Simulation summary

Cd1 Pb3 S1 Se3 (P4mm, no. 99), +1% biaxial strain in the (001) plane by PET-OMat-S (machine-learned potential) => volume 28.3 Å³ per atom